{"compound": "BaSr3Al8", "space_group": "P3m1", "method": "SCAN", "calculated bandgap [eV]": 0.00}